First-principles data

Task: estimate the r2SCAN with HSE06 band edges result for P on the Si site in cubic Mg2 Si1 [Fm-3m, no. 225] (in the growth that favours it most) (remark: further charges may be stable).
Answer: defect formation energy of the +1 charge state for EF at the valence band edge -0.27 eV and defect formation energy of the 0 charge state for EF at the valence band edge 0.28 eV

Q: What does r2SCAN with HSE06 band edges give for Cl on S's site in alpha-YSF [P4/nmm] (in the growth that favours it most)?
A: The defect formation energy of the +1 charge state for EF at the valence band edge is -2.29 eV and the defect formation energy of the 0 charge state for EF at the valence band edge is -0.04 eV.

Q: What does r2SCAN with HSE06 band edges give for N on the S site in orthorhombic Cu2 Mg1 S4 Si1 [Pmn21, no. 31] (site 2a at 0 0.7 0.34, in the growth that favours it most) (remark: further charges may be stable)?
A: The defect formation energy of the 0 charge state for EF at the valence band edge is 2.44 eV and the defect formation energy of the -1 charge state for EF at the valence band edge is 3.21 eV.

Q: What does r2SCAN with HSE06 band edges give for P on the S site in triclinic S3 Sc2 [P-1, no. 2] (site 2i at 0.01 0.71 0.88, in the growth that favours it most)?
A: The defect formation energy of the +1 charge state for EF at the valence band edge is 1.29 eV, the defect formation energy of the 0 charge state for EF at the valence band edge is 1.76 eV and the defect formation energy of the -1 charge state for EF at the valence band edge is 2.42 eV.

Q: What does r2SCAN with HSE06 band edges give for Al on Na's site in NaAlSiO4 [Pca21] (site 4a at 0.02 0.05 0, in the growth that favours it most) (remark: further charges may be stable)?
A: The defect formation energy of the +2 charge state for EF at the valence band edge is -4.69 eV, the defect formation energy of the +1 charge state for EF at the valence band edge is -0.32 eV and the defect formation energy of the 0 charge state for EF at the valence band edge is 4.38 eV.

Task: estimate the r2SCAN+rVV10 with HSE06 band edges result for Br vacancy in Hg2PBrCl [C2/m] (in equilibrium with the phases into which the crystal would decompose).
Answer: defect formation energy of the +1 charge state for EF at the valence band edge -1.05 eV and defect formation energy of the -1 charge state for EF at the valence band edge 2.49 eV

Q: What does r2SCAN+rVV10 with HSE06 band edges give for S at a substitutional site in orthorhombic black P (in the growth that favours it most)?
A: The defect formation energy of the +1 charge state for EF at the valence band edge is 1.38 eV, the defect formation energy of the 0 charge state for EF at the valence band edge is 1.39 eV and the defect formation energy of the -1 charge state for EF at the valence band edge is 1.79 eV.

Task: estimate the r2SCAN+rVV10 with HSE06 band edges result for vanadium on the Cd site in rhombohedral Cd1 Hg1 S1 Se1 [R3m, no. 160] (in the growth that favours it most) (remark: further charges may be stable).
Answer: defect formation energy of the +3 charge state for EF at the valence band edge 0.75 eV, defect formation energy of the +2 charge state for EF at the valence band edge 0.64 eV and defect formation energy of the +1 charge state for EF at the valence band edge 0.49 eV